r²SCAN+rVV10 run on hydroxylated hexagonal La₂O₃(0001) surface with 10.0 OH/nm², gain peak (mostly the O-H stretch of OH bonded to Hf and La) in the infrared difference spectrum (after less before, reacting groups only, field normal to the surface, 20 cm-1 line width) of the step O-HfCl3* + H2O → O-HfCl2(OH)* + HCl (earlier: HfCl4 binds at O-H and loses Cl as HCl), simulation cell of 1.2 nm² (remark: not checked against measurements; one of several forms of this termination; the product may have lower forms) finished: infrared intensity gained (per cell, as that of one line of the same height) = 8.0 km/mol
DD-PBE0 on HSE06 geometries run on m-hafnium dioxide, carbon–zirconium defect pair (C(O)–Zr(Hf)), charge -1, spin 1/2, on the O site with 4 Hf at a mean 2.20 Å, about C1 symmetry, nucleus: Zr with 6 O at 2.06 to 2.30 Å and 1 C at 2.18 Å, part of the defect, 2.18 Å from the atom with the most spin (remark: this charge is never the stable one) finished: quadrupole coupling eQVzz/h of ⁹¹Zr = -24.6 MHz, net spin on the atom (in its Voronoi cell) = 0.029 electrons
optB88-vdW//rev-vdW-DF2 run on reaction NiCp(NO)* → Ni(cyclo[CCHCHCHCH])(NO)* + H* on Ni/Si-terminated NiSi(111) precovered with 5.2 Cl per nm², A = 1.16 nm² (remark: the same calculation in rev-vdW-DF2 missed its lab check on clean surfaces' barriers; the barrier may be too high, as the path starts above the reactants' lowest state; the layer rearranges into a higher form than its reference, and a lower one may exist; the search may have missed a lower arrangement of the layer) finished: energy of the transition state relative to the gas-phase reactant = 0.55 eV, energy of the transition state less that on the clean surface, both relative to the gas = 1.65 eV
DD-RSH-CAM run on tetragonal perovskite lead titanium oxide, cobalt in an interstitial position (Coᵢ) (remark: a lower state may be missing; a further charge may be stable; this method missed its lab check) finished: lowest stable charge = -1 e
r2SCAN meta-GGA run on amorphous indium gallium zinc oxide with an atomic ratio of In:Ga:Zn = 3:1:1, Ga atom (neighbours O at 1.88, 1.99, 2.03 and 2.06 Å; H at 1.58 Å; nearest metal Zn at 2.92 Å; 1.58 Å from the defect) at an O vacancy holding one H (charge +1; as H on metal; the missing O was bonded to 1 In and 2 Ga; nearest metals Ga at 1.9 Å, Ga at 2.2 Å, In at 2.8 Å, In at 3.4 Å and In at 3.5 Å) (remark: not checked against measurements; a learned potential made the glass; without the cell's charged background, about 0.2 eV higher per unit of positive charge; with the core hole its sign may differ) finished: initial-state Ga 1s binding-energy shift (relative to its element's mean in the defect-free film) = -0.21 eV, initial-state Ga 1s binding-energy shift (relative to the same atom without the defect) = 0.05 eV
transition-state theory with Eckart tunneling on ωB97M-V//ωB97X-D3(BJ) run on gas-phase abstraction Ti(N(CH3)2)2Cl2 + O → Ti(CH3NCH2)(N(CH3)2)Cl2 + OH (remark: not checked against measurements; in ωB97M-V at 300 °C it's limited by collisions, so only an upper bound; overstated, as the saddle lies below the reactants; the pair may be trapped as a complex) finished: log10 of the reaction probability per collision (100 °C, high-pressure limit) = 0.0, log10 of the reaction probability per collision (200 °C, high-pressure limit) = 0.0, log10 of the reaction probability per collision (300 °C, high-pressure limit) = 0.0, log10 of the reaction probability per collision (400 °C, high-pressure limit) = 0.0
r²SCAN+rVV10 run on Pt at the Cu(111)/bilayer graphene coincidence interface, a single solute atom per 0.66 nm², 12:13 in-plane cell ratio, misoriented by 16.1°, graphene strained -1.5%/-1.5% (remark: the same calculation in r2SCAN missed its lab check; an idealized interface, with no sites tried inside the graphene) finished: Rice-Wang change in the work of separation per solute atom (negative if embrittling) (solute on the graphene fracture surface) = 5.17 eV, change in the work of separation per area (solute on the graphene fracture surface) = 1.26 J/m²
r²SCAN+rVV10 run on Hf₀.₅Zr₀.₅O₂ (polar orthorhombic, No. 29) doped with Al and Ta on 6.25% and 6.25% of the cation sites respectively, in-plane lattice fixed to the polar phase's (001) plane at -2% biaxial strain, most stable orientation of this phase, one Hf₁₄Zr₁₄Al₂Ta₂O₆₄ special quasirandom structure finished: volume per cation site = 33.18 Å³, mean in-plane stress (positive if tensile) = 0.7 GPa
r²SCAN+rVV10 run on amorphous SiO₂ with a surface OH density of 4.1 nm⁻², band of the Si-O stretch of OH bonded to Si (the higher in wavenumber of 2 such; one mode per cell) at the reacting site before the step O-H* + O-HfBr3* → (O)2HfBr2* + HBr (earlier: HfBr4 binds at O-H and loses Br as HBr), simulation cell of 1.5 nm² (remark: one small patch, and a learned potential made the glass) finished: mean length of the stretching bonds = 1.589 Å, Cartesian force constant between the bond's two atoms (along the bond) = 33.0 eV/Å², share of the named motion in the band = 69 %
HSE06 on r²SCAN geometries run on Se-substituted 4H-SiC (P63mc, 6.25% of Si atoms replaced, dopant density 3.0×10²¹ cm⁻³), periodically repeated neutral dopants, k site coordinated by 4 C, r2SCAN lattice constants of the pristine host, site symmetry m, no SOC (remark: not checked against measurements; another form is close in energy, and other methods may prefer it) finished: shift on doping of the lowest level into which the valence band edge splits = -0.096 eV, spectral weight of the lowest level into which the valence band edge splits = 44 %, shift on doping of the second-lowest level into which the valence band edge splits = 0.025 eV, spectral weight of the second-lowest level into which the valence band edge splits = 39 %
LAK + Landauer transport run on Ti solute at the Σ9 (114)[11̄0] STGB in fcc Ir, substitutional solute on the Ir site, 3.19 atoms nm⁻² (remark: the same calculation in r2SCAN missed its lab check on pure metals' clean boundaries; a lower structure may exist; may not be converged) finished: specific resistance added to the clean boundary's = 0.199 fΩ m², specific resistance = 0.769 fΩ m², mean electron reflection probability = 60.8 %, Landauer conductance per area = 0.7909 ×10¹⁵ S/m²
r2SCAN meta-GGA run on diamond-cubic germanium, gallium–fluorine defect pair (Ga(Ge)–Fᵢ), experimental lattice constant, charge state 0, C1 symmetry (close to Cs) finished: bond length F-Ge (at the defect, 64-site cell, one k-point) = 1.862 Å, net spin moment = 0 μB
r²SCAN with semicore states run on amorphous In-Zn oxide (In:Zn = 2:1), In atom (bonded to 6 O at 2.16 to 2.33 Å), defect-free, quenched sample 3 (remark: such values missed their lab check, which had only other elements; a learned potential made the glass; the sign means little, as η is near 1) finished: quadrupole coupling C_Q of ¹¹⁵In = 158 MHz
optB88-vdW//rev-vdW-DF2 run on CH₃C(CH)CH₃ adsorbate on D0₂₃-type ZrAl₃(110), Al termination (remark: the same calculation in rev-vdW-DF2 missed its lab check) finished: formation energy (against CH4(g) and H2(g)) = 2.69 eV
ωB97X-D3(BJ) run on gas-phase transition state en route from WOF₄ and HBr to the addition product W(OH)BrF₄, singlet PES finished: magnitude of the imaginary frequency = 1046 cm-1, total Hirshfeld charge on the first reactant's atoms = -0.09 e
rev-vdW-DF2 run on the reaction Al(Me-amd)Cl* → Al(Me-amd)* + Cl* on Al/Cu-terminated θ-CuAl2(101), Me-amd: N,N'-dimethylacetamidinate (remark: this method missed its lab check) finished: activation barrier from the adsorbed reactant = 0.37 eV